Simulation summary

crystal	case	functional	remark	segregation energy from the film's middle (negative if favorable) [eV per Sc]
free-standing wurtzite (P6_3mc) GaN(10-10) slab with 6 cation layers	2×1 cell, bare, doped with 1 Sc for Ga per 33 Å² cell, dopants in the outermost cation layer	LDA on r2SCAN+rVV10 geometries	the same calculation in r2SCAN+rVV10 missed its lab check	-0.325
unsupported 6-cation-layer HfO2 (001) slab cleaved from the monoclinic P21/c phase	2×1 cell, bare, doped with 2 Sc for Hf and 1 O vacancy per 53 Å² cell, dopants in the outermost cation layer	PBEsol on r2SCAN+rVV10 geometries	the same calculation in r2SCAN+rVV10 missed its lab check	-0.905
T-phase (P42/nmc) Hf0.5Zr0.5O2 (101) film with 6 layers of metal ions and vacuum on both sides	indexed on a 3.6 × 3.6 × 5.2 Å cell, Hf and Zr in alternate planes, bare, doped with 2 Sc for Hf and 1 O vacancy per 45 Å² cell, dopants in the second cation layer	one-shot HSE06 on r2SCAN+rVV10 orbitals and geometries	the same calculation in r2SCAN+rVV10 missed its lab check; the doped film is only metastable; the doped film is only metastable with the dopants in the middle; includes a rearrangement of a face with the dopants in the middle	-0.518